Computed values

## InZr6Sc(0 0 1) [P4/mmm], top layer 2 Zr, then ZrIn
r2SCAN meta-GGA results
work function: 3.87 eV

## SnS2O6F2(0 0 1) [P2_1/c], top layer O, then F, from the bulk band edges
HSE06 hybrid DFT results
ionization energy: 8.56 eV

## InSr3O(1 1 0) [Pm-3m], top layer 1.5 Sr (out of 2 Sr), then SrInO
r2SCAN+rVV10 results
work function: 2.88 eV

## BaIn2O4 [P21/c], (100) surface, ending in O over BaIn
r2SCAN meta-GGA results
outer atoms move out from slab middle (O): 0.16 Å

## Li4GeO4 [Cmcm], Sb on Ge's site
r2SCAN with HSE06 band edges results
transition level above valence band (+1/0): 3.71 eV
transition level below conduction band (+1/0): 2.48 eV
transition level above valence band (0/-1): 4.68 eV
transition level below conduction band (0/-1): 1.51 eV

## TiLaGe3(0001) [P6_3/mmc], top layer LaGe3, then Ti
r2SCAN meta-GGA results
work function: 3.60 eV

## beta-Cu2P2O7 [C2/m], (11-1) surface, ending in O over O
r2SCAN meta-GGA results
surface energy: 0.84 J/m2

## Li2Mg2P3O9N [P213], interstitial H
HSE06 hybrid DFT results
transition level above valence band (+1/-1): 4.29 eV
transition level below conduction band (+1/-1): 3.17 eV

## Ga3Hf2(1 0 0) [Fdd2], top layer HfGa, then Ga
r2SCAN meta-GGA results
tensile surface stress averaged over directions: 1.9 N/m

## Al2Mg9Sr(1 0 0) [I4_1/amd], top layer a half layer of SrMgAl, then 2 Mg
r2SCAN meta-GGA results
outer atoms move out from slab middle (Sr): -0.28 Å
outer atoms move out from slab middle (Mg): -0.18 Å
outer atoms move out from slab middle (Al): -0.07 Å

## Fe4GdB(10-11) [P6/mmm], top layer a half layer of Gd, then Fe
r2SCAN meta-GGA results
tensile surface stress averaged over directions: 0.8 N/m

## ScOCl (scandium oxychloride) [Pmmn], F_{O} defect, growth conditions most conducive to defect formation
r2SCAN+rVV10 with HSE06 band edges results
remark: further charges may be stable
formation energy with Fermi level in mid gap: -1.07 eV